Calculated properties

| compound | space group | case | method | remark | result |
|---|---|---|---|---|---|
| the reaction MoO2(NH)* → MoO(NH)* + O* on Mo/N-terminated β-Mo2N(001) | - | - | rev-vdW-DF2 | the saddle has no imaginary mode on a rigid slab | Mo-O separation at the saddle point for the dissociating bond 3.27 Å; net atomic Bader charges summed over the adsorbate in the transition state -1.67 e; E_ZPE(TS) − E_ZPE(IS) -0.02 eV |
| In-Ga-Zn oxide (amorphous, 1:1:4 metal atomic ratio) | - | O atom (bonded to 2 Ga and 2 Zn; 2.60 Å from the defect) at an O vacancy holding one H (charge -1; as H on metal; the missing O was bonded to 1 In, 1 Ga and 2 Zn; nearest metals Zn at 1.6 Å, In at 1.6 Å, Zn at 2.1 Å, Zn at 2.4 Å and Ga at 2.9 Å) | r2SCAN meta-GGA | not checked against measurements; a learned potential made the glass; it may ionize in a larger cell; metals trap two of the electrons, and in HSE06 such forms are almost never as stable as charge +1; without the cell's charged background, about 0.2 eV higher per unit of positive charge; with the core hole its sign may differ | O 1s XPS binding energy shift (initial-state approximation) referenced to the mean of all O sites in the defect-free film 1.18 eV; initial-state O 1s core-level binding energy shift relative to the same atom in the defect-free structure -0.13 eV |
| the asymmetric 46.8° grain boundary (1 -12 8)/(14 -3 2) (Σ19) in fluorite CoSi2 | - | - | PBEsol + Landauer transport | the same calculation in r2SCAN missed its lab check on pure metals' clean boundaries; a lower structure may exist; may depend on the cell's size; may not be converged | specific resistance 1.81 fΩ m²; mean electron reflection probability 59.3 %; ballistic Landauer conductance per unit area 0.3275 ×10¹⁵ S/m² |
| product complex of the gas-phase ligand exchange SiH2Cl2 + Al(N(CH3)2)3 → SiHCl2N(CH3)2 + AlH(N(CH3)2)2 | - | singlet | r2SCAN-D4//ωB97X-D3(BJ) | not checked against measurements | enthalpy at 298 K with respect to the infinitely separated reactants -85.8 kJ/mol |
| MeOH adsorbed on 4H-SiC(0001), with one H on each top Si atom | - | coverage 1.02 per nm², intact | ωB97M-V//r2SCAN+rVV10 | not checked against measurements | E_ads (negative for stable adsorption) -0.19 eV |
| amorphous SiBCN with 8% H (modelled as Si28B24N54C8H10) | - | reaction Si-N + HF → Si-F + H-N of one molecule with one Si-N bond, at one 1.74 Å bond picked as typical, with the attacked Si bonded to 4 N, and the leaving N to 1 B and 2 Si at angles of 116° and 121° to the bond | PBE0-D3(BJ) on r2SCAN+rVV10 geometries | not checked against measurements; the glass is a bond-switching model; other bonds change too; this glass's gap and easiest reactions may be those of defects | energy of the pre-reaction complex relative to the gas-phase molecule and the bare glass 0.15 eV |
| CH2C(O)CHCC(C)CC* → CHC(O)CHCC(C)CC* + H* on Ru(10-11) | - | - | optB88-vdW//rev-vdW-DF2 | not checked against measurements | reaction energy with each species adsorbed separately -0.01 eV |
| a vacancy of O at the 180° domain wall on (100) in polar orthorhombic (Pca21) HfO2 | - | with the tetragonal pattern kept and the polar layers in register, charge +2, defect at (0.25, 0.75, 0.25) of the non-polar parent's cell, 3-fold O site, one defect per 51 Å² of wall, wall moving with oxygen staying in its cation tetrahedron | LDA on r2SCAN+rVV10 geometries | not checked against measurements; the defect changes its form as the wall passes; a layer can be half reversed, so the wall's places are only nominal; the wall slides freely from some places; the fixed cell favours places midway through a step; depends on the cell's width; a well on the path isn't counted; uncorrected for its images' field, which can attract the wall | largest overall uphill energy for the domain wall to get past the defect, easier of the two directions 0.965 eV; overall activation energy for the domain wall to cross the defect, harder direction 0.972 eV |
| w-AlN:Sc with Sc at 25% of cation sites | - | (0001) film at +1% biaxial strain, one quasi-random Al36Sc12N48 cell | r2SCAN+rVV10 | this method missed its lab check | k_t^2 20.8 % |
| clean (110) surface of NiAl | - | Cl atom (in ClSn; bonded to Sn, and to Al of the surface) of reacted SnCl4 (split into Cl3Sn (on Al and Ni) and Cl (on Al and Ni)), coverage 1.08 per nm² | r2SCAN on r2SCAN+rVV10 geometries | other products may be lower | Bader effective charge of chlorine in the ground state -0.74 e; atoms-in-molecules (AIM) charge on Cl with the core vacancy present and its charge counted -0.10 e; number of electrons gained by the adsorbate on core-hole formation from Bader analysis, which overestimates the charge transfer 0.56 |
| the gas-phase reaction MnCl(CO)5 → Mn(CO)5 + Cl | - | - | a collision-limit estimate on ωB97M-V//PBE0-D3(BJ) | not checked against measurements | upper-limit estimate of log10(k_∞ / s⁻¹) at T = 200 °C -19.1; upper-limit estimate of log10(k_∞ / s⁻¹) at T = 300 °C -12.8; upper-limit estimate of log10(k_∞ / s⁻¹) at T = 400 °C -8.3 |
| the Σ13 (320)[001] symmetric tilt grain boundary in rutile TiO2 | - | - | r2SCAN meta-GGA | from thin grains and few k-points, so it can be tenths of an eV off; the two grains' band edges are offset, which narrows the gap; may depend on the cell's size | highest occupied state energy referenced to the bulk valence-band maximum -0.20 eV; lowest unoccupied state relative to the bulk CB minimum -0.23 eV |
| CH3Cl adsorbed on Ni(111) | - | - | r2SCAN+rVV10//rev-vdW-DF2 | the same calculation in rev-vdW-DF2 missed its lab check | adsorption energy (negative values indicate binding) -0.59 eV; reaction energy to form it from the gases CH4, HCl and H2 0.35 eV |
| HfF4 (100) with one HfF4 unit added | - | reaction Hf* + F* + Sn(acac)2(g) → Hf(acac)* + SnF(acac)(g) at the added Hf atom (originally bonded to 6 F), 1.52 nm² cell | HSE06-D3(BJ)//r2SCAN+rVV10 | not checked against measurements | energy change on ligand uptake -1.35 eV |
| disilicon dinitride oxide | Cmc21 | complex formed by a fluorine-on-oxygen substitution and a missing silicon atom, charge -2, spin 1/2, about C1 symmetry, nucleus: Si with 1 O at 1.63 Å and 3 N at 1.68 to 1.76 Å, 1.68 Å from the atom with the most spin, mean of 2 alike | PBEsol on HSE06 geometries | the isotropic part lacks core polarization | isotropic part of the ²⁹Si hyperfine tensor 23.4 MHz; anisotropic ²⁹Si hyperfine constant b (A∥ = a + 2b) -2.07 MHz |
| bare TiN(100) | - | ordered monolayer of the carboxylic acid C3H6O2 (R-COOH → RCOO* + ½ H2, R = ethyl), 4.48 molecules per nm², 2 per cell | r2SCAN+rVV10 on rev-vdW-DF2 geometries | this kind of calculation missed its lab check; such changes were mostly too negative | work function shift ΔΦ on coating 0.22 eV |
| 8-formula-unit perovskite SrHfO3 cell containing 1 N and 1 F in place of O atoms | - | lowest arrangement found, stress-free, space group P1 | DFT (PBEsol) | not checked against measurements | lowest Γ-point optical phonon frequency (40-atom cell, no LO-TO splitting) 63 cm-1; highest optical phonon frequency at q = 0 (40-atom cell, no non-analytical correction) 931 cm-1 |
| AlN(0001) surface with 3/4 of the topmost Al atoms terminated by OH and the remaining 1/4 by H2O | - | surface O atom (bonded to 2 H and Al; donating an H bond to Cl, donating an H bond to O; level with the adsorbate-free surface's top heavy atom) beside intact adsorbed HfCl4, coverage 1.00 per nm² | HSE06 ΔSCF on r2SCAN+rVV10 geometries | its lab check passed, but had no case like this; the slab has an unscreened polarization field; the surface is metastable, as it has a lower form; the slab's own field lowers the top's lines by roughly 0.55 eV against the substrate's; at best metastable, as a reacted form is lower; a bond of the surface opens | E_B(O 1s) (adsorbate-free surface E_vac = 0, calibrated to one experimental line) 537.74 eV |
| Cl adatom on free-standing monolayer SnS (puckered) | - | - | dielectric-dependent range-separated hybrid r2SCAN | such values missed their lab check | trap level E_t − E_v (+/-) 1.29 eV; trap depth E_c − E_t (+/-) 1.79 eV; (+1/-1) transition level referenced to vacuum -4.38 eV |
| 2H-molybdenum(IV) telluride | P63/mmc | arsenic-on-molybdenum substitution | G₀W₀@r2SCAN + r2SCAN+rVV10 relaxation energies | not converged with the cell's size; not checked against measurements | trap level E_t − E_v (0/-) 0.56 eV |
| the gas-phase dissociative ionization e⁻ + GeH3Et → GeH3 + C2H5⁺ + 2 e⁻ | - | - | CCSD(T)//ωB97X-D3(BJ) | not checked against measurements | thermochemical reaction threshold ΔE(0 K) 11.28 eV |
| amorphous MgSiO3 | - | reaction Si-O + NH3 → Si-NH2 + H-O of one molecule with one Si-O bond, at one 1.65 Å bond picked for a low transition state, with the attacked Si bonded to 4 O, and the leaving O to 1 Si and 2 Mg at angles of 93° and 113° to the bond, at the transition state | r2SCAN+rVV10 | a learned potential made the glass; other bonds change too; the highest of 2 saddles | net Bader charge of the silicon atom under attack 3.18 e; QTAIM charge of the leaving O atom -1.42 e; net Bader charge on the reacting molecule's N -1.62 e; net Bader charge on the transferring H 0.60 e |
| gaseous Si(OMe)2(OtBu) | - | name: (tert-butoxo)dimethoxosilicon | ωB97X-D3(BJ) | - | length of the shortest bond between central Si and ligand O 1.635 Å; maximum Si–O distance (central atom to ligand) 1.646 Å; narrowest O–Si–O angle 107 degrees; maximum bond angle θ(O-Si-O) 110 degrees |
| two-atom system of uncharged P and Y in free space | - | lowest electronic state found | scalar-relativistic r2SCAN | - | HOMO energy at 1.1 Å -3.20 eV; HOMO energy at 1.2 Å -3.27 eV; HOMO energy at 1.3 Å -2.82 eV; HOMO energy at 1.4 Å -2.49 eV; HOMO energy at 1.5 Å -3.40 eV; HOMO energy at 1.6 Å -3.59 eV |
| gas-phase reaction e + GaI3 → GaI2 + I⁺ + 2e | - | - | B2GP-PLYP-D3(BJ)//ωB97X-D3(BJ) | not checked against measurements | thermochemical reaction threshold ΔE(0 K) 13.08 eV |
| clean Mo(110) | - | reaction WF6 → WF5* + F*, 1.12 nm² cell | optB88-vdW//r2SCAN+rVV10 | not checked against measurements | E(adsorbed products) − E(separated reactants) -2.62 eV |
| In-Ga-Zn oxide (amorphous, 1:3:2 metal atomic ratio) | - | metal with a share of the trapped electrons at an O vacancy holding one H (charge -1; with two electrons trapped on metals) | LAK ΔSCF on r2SCAN geometries | not checked against measurements; a learned potential made the glass; some sites may ionize in a larger cell; some sites aren't minima in HSE06; some sites include a lasting rearrangement of the glass; most sites are probably less stable than at charge +1 | dispersion (1 s.d.) of gallium 2p core-level shifts among the 14 such sites occupied by gallium 0.34 eV |
| the reaction Ti(C2H5)Cl3* + H* → TiCl3* + C2H6* on Al-terminated Al3Ti(110) | - | - | rev-vdW-DF2 | - | Ti-C separation at the saddle point for the dissociating bond 2.32 Å; carbon-hydrogen distance in the activated complex (bond being formed) 1.58 Å; imaginary frequency of the transition state (magnitude, rigid slab) 749 cm-1; net atomic Bader charges summed over the adsorbate in the transition state -1.64 e; E_ZPE(TS) − E_ZPE(IS) -0.02 eV |
| individual rhenium atom on a bare (0001)-oriented alpha-Al2O3 substrate | - | unreacted with the surface | HSE06+D3(BJ)//r2SCAN+rVV10 | the same calculation in r2SCAN+rVV10 missed its lab check | binding energy relative to the free atom (positive = bound) 1.57 eV |
| hydroxylated α-cristobalite SiO2(101) with 4.9 single silanols per nm² | - | reaction O-Sn(NMe2)3* + H2O → O-Sn(NMe2)2(OH)* + HNMe2 (co-reactant's ligand exchange; following O-H* + Sn(NMe2)4 → O-Sn(NMe2)3* + HNMe2; the grafted Sn is bonded to one O of the surface), 1.63 nm² cell | transition-state theory on rev-vdW-DF2//r2SCAN+rVV10 | r2SCAN+rVV10 missed its lab check on barriers; a barrierless path may exist; a lower path may exist; the products lie above the transition state | log10 of the number of barrier crossings per second per free site from the gas at 1 Torr, 400 °C 4.9; log10 of the rate coefficient in s⁻¹ for crossing the barrier out of the adsorbed state at 100 °C 9.7; log10 of the rate coefficient in s⁻¹ for crossing the barrier out of the adsorbed state at 200 °C 10.1; log10 of the rate coefficient in s⁻¹ for crossing the barrier out of the adsorbed state at 300 °C 10.4; log10 of the rate coefficient in s⁻¹ for crossing the barrier out of the adsorbed state at 400 °C 10.6 |
| bare W(110) | - | ordered monolayer of the carboxylic acid C9H18O2 (R-COOH → RCOO* + ½ H2, R = octyl), 3.54 molecules per nm², 1 per cell | r2SCAN+rVV10 on rev-vdW-DF2 geometries | this kind of calculation missed its lab check; such changes were mostly too negative; a carboxylate has bent over, and binds through its carbon too | work function shift ΔΦ on coating -1.19 eV |
| Ruddlesden-Popper Sr3Ti2O7 supercell (2 f.u.) in which Sn replaces 2 of the Ti atoms | - | lowest arrangement found, stress-free, space group P21/m, the ideal Ruddlesden-Popper cell's axes a ≤ b | PBEsol on r2SCAN+rVV10 geometries | not checked against measurements | average Born effective charge of Sr along the a axis 2.45 e; avg. Sr Born effective charge (BEC, bb component) 2.45 e; mean Born effective charge Z*_cc of Sr 2.64 e; average Born effective charge of Sn along the a axis 5.00 e; avg. Sn Born effective charge (BEC, bb component) 5.00 e; mean Born effective charge Z*_cc of Sn 4.17 e |